Computed values

With GGA-PBEsol, we obtain for tetragonal ZnLaSi in I41md a calculated band gap of 0.00 eV.
Calculations on a neutral Ti-on-Rh antisite in TiRhP in P31m (27-atom cell, from the pure elements) with r²SCAN yield a ΔE_f of 0.25 eV.
With AM05, we obtain for triclinic SnLiRbBr3Cl3 in P1 a mixing energy relative to RbLiSnCl6 and RbLiSnBr6 in the P312 structure of -0.893 meV/atom.
With TASK, we obtain for orthorhombic RhAsS (010) in Pca21 (17.3 Å slab) a conduction band minimum below the vacuum level of 4.26 eV.
With GGA-PBEsol, we obtain for the (110) surface of TiAuCuIn in F-43m (9.0 Å film) a surface energy σ of 1.30 J/m².
With r2SCAN+D3(BJ), we obtain for a Nb substitutional on Ta in cubic RuTaBa2O6 in Fm-3m (sublattice concentration 1/4) a N(E) within ~0.4 eV of E_F of 0.290 states/eV per atom, a spin polarization near E_F of -84.02 %, a total magnetic moment per cell of 4 μB and a maximum spin magnetic moment on a single atom of 0.702 μB.
With vdW-DF-cx, we obtain for a neutral Pt monovacancy (8-fold site) in trigonal NiPt4La in P-31m (36-atom supercell, elemental reference states) (remark: doubtful: it includes the strain energy of another functional's geometry) a ΔE_f of 2.56 eV.
With HSE, we obtain for a neutral Sc monovacancy in tetragonal Zn2ScGe in P4/mmm (32 atoms per supercell) a N(E) within ~0.4 eV of E_F of 0.255 states/eV per atom.
Calculations on Pd7InGe2 in I4/mmm with rev-vdW-DF2 yield a N(E) within ~0.2 eV of E_F of 0.300 states/eV per atom.
With WC, we obtain for the (11-20) surface of CaHgI2 in R-3m (11.0 Å film) a calculated direct gap E_g,dir of 2.191 eV.
With HSE, we obtain for trigonal Cu3AgTi2 (11-20) in P3m1 (5.4 Å slab) a calculated band gap of 0.00 eV.
With r²SCAN, we obtain for a Te substitutional on Se (3-fold site) in a sheet of SbSe2 (sublattice concentration 1/48) a valence band maximum below the vacuum level of 5.21 eV.
Calculations on the (100) surface of AgInSe2 in Pna21 (3.7 Å film) with r²SCAN yield a surface energy σ of 0.30 J/m².
Calculations on Ru substituting for Bi in Bi2Al4O9 in Pbam (1 in 4) with HSE yield a unit cell dimension a of 7.696 Å, a cell length b of 8.083 Å, a unit-cell parameter c of 5.687 Å, a ⟨d_NN⟩ (dopant site, 4-fold coordination) of 1.998 Å and a relative change in volume per atom of -1.196 %.
With SOGGA, we obtain for a thin (10-11)-oriented layer of ZrGe2O6 (film thickness ~12 Å, plane indexed on the ordered lattice, Se replacing the outermost O atoms) a valence band maximum below the vacuum level of 6.03 eV.
With r2SCAN+D3(BJ)+SOC, we obtain for tetragonal GaScY (100) in P4/nmm (8.5 Å slab) (remark: doubtful: it includes the strain energy of another functional's geometry) a surface energy σ of 1.40 J/m².
With r2SCAN+rVV10, we obtain for tetragonal CrHf2N3 (001) in I4/mmm (19.7 Å slab) a work function of 2.26 eV.
Calculations on a neutral C interstitial in cubic Zr3YN4 in Pm-3m (32 atoms per supercell) with r²SCAN yield a N(E) within ~0.4 eV of E_F of 0.246 states/eV per atom.
With MS-PBEl, we obtain for tetragonal cobalt digermanide (CoGe2) in I4/mcm (remark: doubtful: it includes the strain energy of another functional's geometry) a heat of formation of -0.17 eV per atom.
Calculations on rhombohedral GaNiSi2O6 in R3 with GGA-PBEsol yield a N(E) within ~0.4 eV of E_F of 0.298 states/eV per atom, a spin polarization near E_F of -88.51 % and a maximum spin magnetic moment on a single atom of 1.040 μB.
Calculations on a two-dimensional (2D) nanosheet of rhombohedral NiCo3O8 in R-3m (2L) with rVV10 yield a cleaving energy of 0.46 J/m².
With MACE-MPA-0 (machine-learned potential), we obtain for orthorhombic BiCa2KO5 in Immm a highest zone-center phonon frequency of the computed cell of 629.8 cm-1.
With GGA-PBEsol, we obtain for a neutral S monovacancy (site 1 of 3) in monoclinic Ge8S3Se4Te in Cm (48 atoms per supercell) a calculated occupied-unoccupied gap of 0.000 eV.
Calculations on a two-dimensional (2D) nanosheet of monoclinic CdLiI3 in C2/m (2L) with r2SCAN-L yield a conduction band minimum below the vacuum level of 3.41 eV.
With HSEsol, we obtain for orthorhombic AlTi2 in Pnma a N(E) within ~0.4 eV of E_F of 0.528 states/eV per atom.
Calculations on tetragonal BaHAt in P4/nmm with mBEEF (remark: doubtful: it includes the strain energy of another functional's geometry) yield a heat of formation of -1.42 eV per atom.
With r2SCAN+rVV10, we obtain for a Sn substitutional on Ge in trigonal Ge2As2Te5 in P-3m1 (sublattice concentration 1/8) a unit cell dimension a of 4.127 Å, a unit-cell parameter c of 16.97 Å, a ⟨d_NN⟩ (dopant site, 6-fold coordination) of 3.039 Å and a relative change in volume per atom of 1.209 %.
With r²SCAN, we obtain for Ag2Ga2SSe3 in C2 a cell volume per atom of 23.9 Å^3/atom.
With HSE, we obtain for monoclinic InCsBr2 in C2/c a calculated direct gap E_g,dir of 2.967 eV.
Calculations on In3GaTeSe3 in Cm with PET-MAD-S 1.6+D3(BJ) (machine-learned potential) yield a cell volume per atom of 29.4 Å^3/atom.
Calculations on Co substituting for Ni in Nb4NiInC2 in P-6m2 (1 in 4) with r²SCAN yield an energy of substitution of 0.48 eV.
Calculations on a neutral C interstitial in tetragonal Ga5PtRh4 in P4/mmm (40-atom supercell, elemental reference states) with r2SCAN+SOC (remark: doubtful: it includes the strain energy of another functional's geometry) yield a ΔE_f of 3.06 eV.